DFT results

1. gas-phase dissociation GeH(NMe2)⁺ → GeH + NMe2⁺: ωB97M-V//ωB97X-D3(BJ) (remark: not checked against measurements; a ground state's spin is unsure; the ion is taken intact, though it has a lower isomer) reaction energy for dissociation at 0 K 3.76 eV
2. SeO<sub>2</sub>(OH)<sub>2</sub>⁺ → OH⁺ + SeO<sub>2</sub>(OH) (gas phase): ωB97M-V//ωB97X-D3(BJ) (remark: not checked against measurements) reaction energy for dissociation at 0 K 4.48 eV
3. gas-phase fragmentation of the AsCl<sub>2</sub>Br⁻ anion to AsCl<sub>2</sub>⁻ and atomic bromine: ωB97M-V//ωB97X-D3(BJ) (remark: not checked against measurements; a ground state's spin is unsure) reaction energy for dissociation at 0 K 2.60 eV
4. gas-phase dissociation InH2(OEt)⁺ → InH2⁺ + OEt: ωB97M-V//ωB97X-D3(BJ) (remark: not checked against measurements; a structure keeps a stray imaginary mode) reaction energy for dissociation at 0 K 1.34 eV
5. the gas-phase dissociation Ta(NtBu)Br3⁻ → Ta(NtBu)Br2⁻ + Br: ωB97M-V//ωB97X-D3(BJ) (remark: not checked against measurements; a ground state's spin is unsure; spin-contaminated) reaction energy for dissociation at 0 K 4.06 eV
6. the gas-phase dissociation SiMe2Et⁺ → SiMe2 + C2H5⁺: ωB97M-V//ωB97X-D3(BJ) (remark: not checked against measurements) reaction energy for dissociation at 0 K 4.40 eV
7. gas-phase dissociation GaF3(NHMe2)⁺ (in loosely held pieces) → GaF2(NHMe2)⁺ + F: ωB97M-V//ωB97X-D3(BJ) (remark: not checked against measurements) reaction energy for dissociation at 0 K 2.90 eV
8. the gas-phase dissociation SiF3(OAc)⁺ → SiF2(OAc)⁺ + F: ωB97M-V//ωB97X-D3(BJ) (remark: not checked against measurements) reaction energy for dissociation at 0 K 2.62 eV
9. gas-phase dissociation Te(OH)(OMe)⁻ → Te(OH) + OCH3⁻: ωB97M-V//ωB97X-D3(BJ) (remark: not checked against measurements) reaction energy for dissociation at 0 K 1.90 eV
10. breakup of the free negative ion TiCl<sub>2</sub>I⁻ into TiCl<sub>2</sub> and I⁻ fragments: ωB97M-V//ωB97X-D3(BJ) (remark: not checked against measurements) reaction energy for dissociation at 0 K 2.31 eV
11. the gas-phase dissociation Hhfac⁻ → CF3CCHC(O)CF3 + OH⁻, parent molecule: hexafluoroacetylacetone (enol): ωB97M-V//ωB97X-D3(BJ) (remark: not checked against measurements) reaction energy for dissociation at 0 K 5.18 eV
12. the gas-phase dissociation CI2⁻ → CI⁻ + I: ωB97M-V//ωB97X-D3(BJ) (remark: not checked against measurements) reaction energy for dissociation at 0 K 2.45 eV
13. breakup of the free negative ion CClBr<sub>2</sub>⁻ into CBr<sub>2</sub> and Cl⁻ fragments: ωB97M-V//ωB97X-D3(BJ) (remark: not checked against measurements) reaction energy for dissociation at 0 K 1.58 eV
14. cleavage of free Mo(C<sub>2</sub>H<sub>4</sub>)(CO)⁺ into Mo(C<sub>2</sub>H<sub>4</sub>) and CO with the charge remaining on Mo(C<sub>2</sub>H<sub>4</sub>): ωB97M-V//ωB97X-D3(BJ) (remark: not checked against measurements; a ground state's spin is unsure) reaction energy for dissociation at 0 K 1.09 eV
15. cleavage of free SiH<sub>2</sub>(OH<sub>2</sub>)⁺ into SiH<sub>2</sub> and H<sub>2</sub>O with the charge remaining on SiH<sub>2</sub>: ωB97M-V//ωB97X-D3(BJ) (remark: not checked against measurements) reaction energy for dissociation at 0 K 2.24 eV
16. breakup of the free SiH(SH)⁻ ion into separated SiH and SH⁻ fragments: ωB97M-V//ωB97X-D3(BJ) (remark: not checked against measurements) reaction energy for dissociation at 0 K 2.30 eV
17. breakup of the free negative ion BBr<sub>3</sub>(CO)⁻ into BBr<sub>2</sub>(CO) and Br⁻ fragments: ωB97M-V//ωB97X-D3(BJ) (remark: not checked against measurements) reaction energy for dissociation at 0 K 1.28 eV
18. gas-phase dissociation GaMe2(OiPr)⁻ → GaMe(OiPr) + CH3⁻: ωB97M-V//ωB97X-D3(BJ) (remark: not checked against measurements) reaction energy for dissociation at 0 K 3.17 eV
19. breakup of the free negative ion SiH<sub>2</sub>F<sub>2</sub>⁻ into SiH<sub>2</sub>F and F⁻ fragments: ωB97M-V//ωB97X-D3(BJ) (remark: not checked against measurements; the ion is at best metastable) reaction energy for dissociation at 0 K 2.66 eV
20. the gas-phase dissociation BH2(OSiMe3)⁺ → BH2⁺ + OSiMe3: ωB97M-V//ωB97X-D3(BJ) (remark: not checked against measurements) reaction energy for dissociation at 0 K 5.20 eV
21. gas-phase dissociation Ta(NEt2)⁺ (rearranged) → Ta⁺ + NEt2: ωB97M-V//ωB97X-D3(BJ) (remark: not checked against measurements; a ground state's spin is unsure; an atom's spin-orbit lowering may be too small) reaction energy for dissociation at 0 K 4.62 eV
22. cleavage of free CH<sub>3</sub>CHF<sub>2</sub>⁺ into CHF<sub>2</sub> and CH<sub>3</sub> with the charge remaining on CHF<sub>2</sub>, parent molecule: 1,1-difluoroethane: ωB97M-V//ωB97X-D3(BJ) (remark: not checked against measurements) reaction energy for dissociation at 0 K 1.20 eV
23. gas-phase dissociation HfCl2(OEt)⁻ → HfCl2⁻ + OEt: ωB97M-V//ωB97X-D3(BJ) (remark: not checked against measurements; a structure keeps a stray imaginary mode) reaction energy for dissociation at 0 K 4.76 eV
24. PbF<sub>3</sub>⁺ formation from gaseous PbF<sub>4</sub>⁺ by neutral loss of F: ωB97M-V//ωB97X-D3(BJ) (remark: not checked against measurements) reaction energy for dissociation at 0 K 0.40 eV
25. gas-phase dissociation RhCp(CO)2⁻ → Rh(CO)2 + Cp⁻: ωB97M-V//ωB97X-D3(BJ) (remark: not checked against measurements) reaction energy for dissociation at 0 K 2.40 eV
26. gas-phase dissociation WO2(NEtMe)2⁺ → WO2(NEtMe) + NEtMe⁺ (rearranged): ωB97M-V//ωB97X-D3(BJ) (remark: not checked against measurements) reaction energy for dissociation at 0 K 0.93 eV
27. MoBr(CO)⁺ formation from gaseous MoBr<sub>2</sub>(CO)⁺ by neutral loss of Br: ωB97M-V//ωB97X-D3(BJ) (remark: not checked against measurements) reaction energy for dissociation at 0 K 2.71 eV
28. gas-phase dissociation WF5(NHMe)⁺ → WF4(NHMe) + F⁺: ωB97M-V//ωB97X-D3(BJ) (remark: not checked against measurements; the ion is at best metastable) reaction energy for dissociation at 0 K 12.14 eV
29. the gas-phase dissociation ZrH(NHMe)3⁻ → ZrH(NHMe)2 + NHMe⁻: ωB97M-V//ωB97X-D3(BJ) (remark: not checked against measurements; the ion is at best metastable) reaction energy for dissociation at 0 K 3.45 eV
30. RhBr<sub>2</sub>⁺ formation from gaseous RhOBr<sub>2</sub>⁺ by neutral loss of O: ωB97M-V//ωB97X-D3(BJ) (remark: not checked against measurements; unsure, as CCSD(T) disagrees; a ground state's spin is unsure) reaction energy for dissociation at 0 K 2.77 eV
31. the gas-phase dissociation Si(vinyl)F⁺ → SiF⁺ + C2H3: ωB97M-V//ωB97X-D3(BJ) (remark: not checked against measurements) reaction energy for dissociation at 0 K 2.13 eV
32. the gas-phase dissociation SiF2Br2⁺ → SiF2Br + Br⁺: ωB97M-V//ωB97X-D3(BJ) (remark: not checked against measurements) reaction energy for dissociation at 0 K 4.86 eV